{"compound": "PdGa2S4", "space_group": "C2/m", "method": "r²SCAN+rVV10", "V/N [Å3/atom]": 19.4}
{"compound": "Ni3Fe3O8", "space_group": "Cm", "method": "r²SCAN+U", "net magnetization [μB per atom]": 1.43}
{"compound": "Ca2MnSbO6", "space_group": "P-1", "method": "r²SCAN+U", "V/N [Å3/atom]": 11.7}
{"compound": "KAgPd2F6", "space_group": "Pmn21", "method": "DFT (r2SCAN)", "maximum local magnetic moment [μ_B]": 1.27, "saturation magnetic polarisation Js [T]": 0.00, "E(lowest non-FM order) − E(FM) [meV per magnetic atom]": -228}
{"compound": "Na2CeI6", "space_group": "R-3", "method": "r²SCAN+rVV10", "V/N [Å3/atom]": 39.5}
{"compound": "LiSrGaN2", "space_group": "P2/m", "method": "DFT (r2SCAN)", "ρ_calc [g/cm³]": 4.93, "cohesive energy per atom [eV/atom]": 3.86, "lab value": "LiSrGaN2 (monoclinic): density 4.914 g/cm³ (173 K, calculated from X-ray cell)"}
{"compound": "AgNbO3", "space_group": "R3", "system": "no spin", "method": "DFT (r2SCAN)", "formation enthalpy [eV/atom]": -2.08}
{"compound": "ReFeB", "space_group": "Pnma", "method": "DFT (r2SCAN)", "formation enthalpy [eV/atom]": -0.20}
{"compound": "AgRuF7", "space_group": "P21", "method": "r²SCAN+rVV10", "net magnetization [μB per atom]": 0.00}
{"compound": "Hf3O4F4", "space_group": "Cmmm", "method": "PBE0", "net magnetization [μB per atom]": 0.00}
{"compound": "Cs3O(CN)", "space_group": "R3c", "method": "DFT (r2SCAN)", "V/N [Å3/atom]": 30.9}
{"compound": "Co2FeInSe4", "space_group": "I212121", "method": "DFT (r2SCAN)", "formation enthalpy [eV/atom]": -0.35}
{"compound": "Cr2OsO6", "space_group": "P42/mnm", "method": "r²SCAN+rVV10", "calculated band gap [eV]": 0.00}
{"compound": "TiTa2S6", "space_group": "P-31m", "method": "DFT-PBE", "net magnetization [μB per atom]": 0.00}
{"compound": "CsSb", "space_group": "P212121", "method": "r²SCAN+rVV10", "ρ_calc [g/cm³]": 4.57, "energy relative to competing phases [meV atom⁻¹]": -36, "cohesive energy per atom [eV/atom]": 2.41, "lab value": "density 4.58 g/cm³ (X-ray)"}
{"compound": "CsAg3Te2", "space_group": "P-3m1", "method": "HSEsol", "formation enthalpy [eV/atom]": -0.42}